crystal	symmetry	case	theory	remark	result
ordered Nb$_{0.5}$Ta$_{1.5}$C	C2/m, monoclinic	under biaxial strain of +1.5% in the (001) plane	PBEsol	-	density of states within about 0.4 eV of the Fermi energy 0.323 states/eV per atom; strain energy 9.391 meV per atom; mean in-plane stress (negative in compression) 7.138 GPa
In$_{9}$Ir$_{2}$Sr	P6/mmm, hexagonal	under biaxial strain of +1.2% in the (11-20) plane	SG4	-	density of states within about 0.4 eV of the Fermi energy 0.318 states/eV per atom
Cu$_{5}$FeZr$_{6}$	Immm, orthorhombic	cell parameters taken from Zr$_{6}$FeCd$_{5}$	r2SCAN	-	density of states within about 0.4 eV of the Fermi energy 0.830 states/eV per atom; spin polarisation in the vicinity of the Fermi level 12.68 %; largest local spin magnetic moment μ$_{spin}$ 2.578 Bohr magnetons
CrSe$_{2}$Te$_{4}$W$_{2}$	P3m1, trigonal	AFM, alternating (10-10) planes	BEEF-vdW	-	density of states within about 0.4 eV of the Fermi energy 0.364 states/eV per atom; largest local spin magnetic moment μ$_{spin}$ 2.148 Bohr magnetons
Nb$_{11}$Ta	Cmmm, orthorhombic	under 6 GPa pressure	r2SCAN	-	density of states within about 0.4 eV of the Fermi energy 1.329 states/eV per atom
PtPdNi2	R-3m	no spin	r2SCAN	-	density of states within about 0.4 eV of the Fermi energy 1.861 states/eV per atom; energy with respect to the ferromagnetically initialized state 151.8 meV per Ni atom
AlSTe	P2$_{1}$/c, monoclinic	shear strain of +4.5% between the [010] and [001] directions	r2SCAN	-	density of states within about 0.4 eV of the Fermi energy 0.196 states/eV per atom; strain energy 12.73 meV per atom; tangential stress 3.788 GPa
BiMnNi$_{2}$	P4/mmm, tetragonal	-	PBEsol	doubtful: it relaxed to a cell whose proportions differ from the given one's by over 8%	density of states within about 0.4 eV of the Fermi energy 0.768 states/eV per atom; largest local spin magnetic moment μ$_{spin}$ 3.313 Bohr magnetons
IrCr2PO8	Cmmm	-	PBEsol	-	density of states within about 0.4 eV of the Fermi energy 0.287 states/eV per atom; spin polarisation in the vicinity of the Fermi level 77.40 %; largest local spin magnetic moment μ$_{spin}$ 2.272 Bohr magnetons
CrPPt$_{5}$	P4/mmm, tetragonal	AFM, alternating (110) planes	PBEsol	-	density of states within about 0.4 eV of the Fermi energy 0.752 states/eV per atom; largest local spin magnetic moment μ$_{spin}$ 2.807 Bohr magnetons; energy difference ΔE relative to the ferromagnetically initialised solution 71.10 meV per Cr atom
GeNi$_{4}$Si$_{3}$Zr$_{3}$	Imm2, orthorhombic	-3% equibiaxial strain in (001), other strain components zero	PBEsol	-	density of states within about 0.4 eV of the Fermi energy 0.380 states/eV per atom; strain energy 38.75 meV per atom; mean in-plane stress (negative in compression) -15.46 GPa
IrLaPt$_{3}$Rh	Imma, orthorhombic	-	r2SCAN	-	density of states within about 0.4 eV of the Fermi energy 0.702 states/eV per atom; modulus of rigidity (Hill average) 86.35 GPa; Young's modulus (Voigt–Reuss–Hill average) 226.8 GPa; Poisson's ratio (Hill) 0.313; speed of sound (longitudinal, polycrystalline) 4.526 km s⁻¹; transverse elastic wave velocity in the polycrystal 2.360 km s⁻¹
Mn2RuGa	P4/mmm	-	PBEsol	-	density of states within about 0.4 eV of the Fermi energy 0.727 states/eV per atom; largest local spin magnetic moment μ$_{spin}$ 2.848 Bohr magnetons
Mo$_{3}$S$_{2}$Se$_{6}$Sn	P-6m2, hexagonal	-	LDA	-	density of states within about 0.4 eV of the Fermi energy 0.201 states/eV per atom
AlCoIrMn	P4/nmm, tetragonal	-	PBEsol	-	density of states within about 0.4 eV of the Fermi energy 0.690 states/eV per atom; spin polarisation in the vicinity of the Fermi level 77.44 %; largest local spin magnetic moment μ$_{spin}$ 2.977 Bohr magnetons; relative energy vs. F-43m ordering 51.03 meV per atom
Al$_{6}$PtRh$_{5}$	Cmmm, orthorhombic	-	PBEsol	-	density of states within about 0.4 eV of the Fermi energy 0.315 states/eV per atom; modulus of rigidity (Hill average) 95.23 GPa; Young's modulus (Voigt–Reuss–Hill average) 248.2 GPa; Poisson's ratio (Hill) 0.303; speed of sound (longitudinal, polycrystalline) 6.107 km s⁻¹; transverse elastic wave velocity in the polycrystal 3.246 km s⁻¹
Cr$_{6}$Ti$_{7}$	R-3m, rhombohedral	-	PBEsol	-	density of states within about 0.4 eV of the Fermi energy 1.192 states/eV per atom
manganese tetraboride	Immm, orthorhombic	uud state	LDA	-	density of states within about 0.4 eV of the Fermi energy 0.219 states/eV per atom; spin polarisation in the vicinity of the Fermi level 2.65 %; largest local spin magnetic moment μ$_{spin}$ 0.516 Bohr magnetons; energy difference ΔE with respect to the FM-initialised solution -3.419 meV per Mn atom
HfNbPt$_{2}$S$_{8}$	P2/m, monoclinic	-	r2SCAN+D3(BJ)	-	density of states within about 0.4 eV of the Fermi energy 0.368 states/eV per atom
Al$_{3}$As$_{2}$Sb	P-3m1, trigonal	P-3m1 ordering, 17% unlike pairs	HSE06	-	density of states within about 0.4 eV of the Fermi energy 0.243 states/eV per atom
ordered Hf$_{0.5}$Zr$_{0.5}$V$_{2}$	Cm, monoclinic	cell parameters taken from ZrTaV$_{4}$	optPBE-vdW	-	density of states within about 0.4 eV of the Fermi energy 1.622 states/eV per atom
ordered Ta$_{0.75}$Nb$_{0.25}$Co$_{2}$Ga	Pm-3m, cubic	ferromagnetic	PBEsol	-	density of states within about 0.4 eV of the Fermi energy 0.553 states/eV per atom; spin polarisation in the vicinity of the Fermi level -3.71 %; largest local spin magnetic moment μ$_{spin}$ 0.962 Bohr magnetons
Cu$_{2}$O$_{3}$Sr	Pmmn, orthorhombic	uniaxially strained by -3% along [001], zero transverse strain	BLYP	-	density of states within about 0.4 eV of the Fermi energy 0.336 states/eV per atom; strain energy 4.151 meV per atom; uniaxial stress (tension positive) -3.168 GPa
CoCu$_{4}$Sn$_{7}$	Cmm2, orthorhombic	-	r2SCAN	-	density of states within about 0.4 eV of the Fermi energy 0.480 states/eV per atom